Computed values

MACE-MPA-0 (machine-learned potential) run on monoclinic ZnCd5S3Te3 [Cm, No. 8] finished: compression modulus = 41 GPa
PET-OMAD-S (machine-learned potential) run on Be2Sn2P3Bi [C2] finished: compression modulus = 66 GPa
MACE-MPA-0 (machine-learned potential) run on tetragonal Ru8Pd [I4/mmm, No. 139] finished: compression modulus = 278 GPa
PBEsol run on tetragonal PdAu3 [I4/mmm, No. 139] finished: compression modulus = 182 GPa
SevenNet-l3i5 (machine-learned potential) run on rhombohedral SnZn2GeO6 [R3, No. 146] finished: compression modulus = 179 GPa
r²SCAN run on orthorhombic In5La4Se13 [Pbam, No. 55] finished: compression modulus = 60 GPa
SevenNet-l3i5 (machine-learned potential) run on monoclinic Cu7Ir3 [Cm, No. 8] finished: compression modulus = 163 GPa
PET-OMAD-S (machine-learned potential) run on monoclinic Ga7P6Sb [Cm, No. 8] finished: compression modulus = 73 GPa